Task: estimate the GGA-PBEsol result for a substitutional tin impurity at the aluminum site (Sn_Al) in MnAl₂Si (P6₃/mmc) (1 in 16).
Answer: substitution energy 1.06 eV

Q: What does HSE give for a substitutional bromine impurity at the sulfur site (Br_S) (site 3 of 5) in Mg₄Zn₄S₅Te₃ (P3m1) (1 in 15) (remark: doubtful: it includes the strain energy of another functional's geometry)?
A: The substitution energy is 1.50 eV.

Q: What does LDA give for a substitutional bismuth impurity at the tin site (Bi_Sn) (next to 4 Ge) in SnSiGe₂ (P3m1) (12.5% Bi)?
A: The electronic density of states near the Fermi level (within about 0.4 eV) is 0.182 states/eV per atom.

Q: What does rVV10 give for a neutral sulfur vacancy defect (Vac_S) (site 1 of 4) in TiMo₃S₄Se₄ (P3m1) (36-atom cell)?
A: The electronic density of states near the Fermi level (within about 0.4 eV) is 0.259 states/eV per atom.

Task: estimate the r²SCAN result for a substitutional aluminum impurity at the nickel site (Al_Ni) (site 5 of 5) in Co₃Ni₅Cu₂ (P3m1) (20% Al).
Answer: electronic density of states near the Fermi level (within about 0.4 eV) 0.844 states/eV per atom, near-EF spin polarization -64.03 % and maximum site-projected spin moment 2.022 μB

Task: estimate the HSE12 result for Mg₂RuH₆(111) (Fm3̄m) (3.8 Å film).
Answer: calculated smallest valence-to-conduction band gap at the same k-point 5.319 eV

Q: What does GGA-PBEsol give for Co₂Hf₃Ge₄(010) (C2/m) (6.0 Å film)?
A: The electronic density of states near the Fermi level (within about 0.2 eV) is 0.790 states/eV per atom, the near-EF spin polarization is -17.08 % and the maximum site-projected spin moment is 0.654 μB.

Task: estimate the HSEsol+SOC result for LaYPS(112̄0) (R3m) (10.1 Å film) (remark: doubtful: it includes the strain energy of another functional's geometry).
Answer: surface formation energy 1.34 J/m²

Q: What does GGA-PBEsol give for TiRhZn (P3̄m1)?
A: The formation energy per atom is -0.59 eV per atom.

Q: What does HSE give for ZrSnO4 (Pmma)?
A: The volumetric mass density is 6.113 g cm⁻³, the average nearest-neighbor distance is 2.073 angstrom, the cell length a is 6.800 angstrom, the b-axis lattice constant is 3.218 angstrom, the c is 13.60 angstrom and the mean nearest-neighbour (NN) distance of tin for a coordination number of 6 is 2.073 angstrom.

Q: What does GGA-PBEsol give for Bi₃SbGe₂O₁₀ (P1) (remark: doubtful)?
A: The mh* (harmonic average over directions) is 4.519 mₑ.

Q: What does rVV10 give for a neutral sulfur vacancy defect (Va_S) (site 4 of 4) in WMo₂VS₈ (P6̄m2) (36-atom cell, from the pure elements)?
A: The formation energy E_f is 1.43 eV.

Task: estimate the PET-OMAD-S (machine-learned potential) result for CuGeSiP₃ (Cm).
Answer: formation energy per atom -0.17 eV per atom

Q: What does HSE give for BaSr₂CrF₈(110) (P1̄) (10.6 Å film)?
A: The average nearest-neighbor distance is 2.236 angstrom, the film thickness t from the outermost nuclear positions is 9.662 angstrom and the minimum distance between any two atoms is 1.968 angstrom.

Q: What does optPBE-vdW give for a (110)-oriented film of Y₅RuCu₄ (about 7 Å thick)?
A: The WF is 3.55 eV.

Q: What does r²SCAN give for VWGeSi₃(110) (P4mm) (11.3 Å film)?
A: The calculated electronic band gap is 0.00 eV.